Simulation summary

At the SevenNet-0 (machine-learned potential) level, AuAgSe [Cmcm] shows a bulk modulus of 34 GPa. At the DFT (LDA) level, wurtzite boron monophosphide [P6$_{3}$mc] shows a bulk modulus of 177 GPa. Measurements on BP (F-43m) find a bulk modulus of 169 GPa. At the PET-OMAD-S (machine-learned potential) level, Pd$_{5}$Ag$_{9}$ [P3m1] shows a bulk modulus of 135 GPa. At the DFT-PBEsol level, strontium digallide (SrGa$_{2}$) [P6/mmm] shows a bulk modulus of 47 GPa. According to PET-OMAD-S (machine-learned potential), Ru$_{4}$GeSi$_{3}$ [R3] has a bulk modulus of 189 GPa. At the DFT-PBE level, zinc blende indium monophosphide shows a bulk modulus of 60 GPa. Experiment gives it a bulk modulus of 71.1 GPa (zincblende, 300 K, derived from measured elastic constants, ultrasonic wave velocity). According to PET-OMat-S (machine-learned potential), FeTeSe [Pmn2$_{1}$] has a bulk modulus of 115 GPa. According to MACE-MPA-0 (machine-learned potential), RuHfCa$_{2}$O$_{6}$ [C2/m] has a bulk modulus of 166 GPa. At the Stillinger-Weber (force field) level, Cd4HgS5 [P63mc] shows a bulk modulus of 62 GPa. At the DFT-PBEsol level, VMn [Pm-3m] shows a bulk modulus of 264 GPa. At the DFT-PBEsol level, SiSn [F-43m] shows a bulk modulus of 61 GPa. According to MACE-MPA-0 (machine-learned potential), ZrNbSi$_{2}$O$_{8}$ [I-4m2] has a bulk modulus of 197 GPa. According to PET-MAD-S 1.6 (machine-learned potential), AgWO3 [Pm-3m] has a bulk modulus of 243 GPa. At the SevenNet-0 (machine-learned potential) level, NiAg3 [Pm-3m] shows a bulk modulus of 90 GPa. At the WC level, CuAu-ordered InGaSb2 [P-4m2] shows a bulk modulus of 46 GPa. According to PET-OMat-S (machine-learned potential), Ru3ZnN [Pm-3m] has a bulk modulus of 239 GPa. According to BLYP, SnCu$_{6}$Sb [Pmm2] (remark: doubtful: it relaxed to a cell whose proportions differ from the given one's by over 8%) has a bulk modulus of 59 GPa. At the DFT-r2SCAN level, cubic perovskite yttrium monoaluminate [Pm-3m] shows a bulk modulus of 222 GPa. Experiment gives YAlO3 (GdFeO3-type perovskite, Pnma) a bulk modulus of 192 GPa (isothermal, from high-pressure compression). At the PET-OMat-S (machine-learned potential) level, PbCd$_{2}$GeAs$_{4}$ [I-4] shows a bulk modulus of 45 GPa. At the WC level, TiP-type zirconium monoarsenide shows a bulk modulus of 131 GPa. At the SevenNet-l3i5 (machine-learned potential) level, NbAlCs$_{4}$Br$_{12}$ [R-3m] shows a bulk modulus of 7 GPa. According to PET-OMAD-S (machine-learned potential), ZrMo5N6 [C2/m] has a bulk modulus of 322 GPa. At the SevenNet-l3i5 (machine-learned potential) level, Zn$_{7}$S$_{2}$Se$_{5}$ [R3m] shows a bulk modulus of 62 GPa. According to PET-OMAD-S (machine-learned potential), SnSi$_{4}$C$_{5}$ [Imm2] has a bulk modulus of 193 GPa.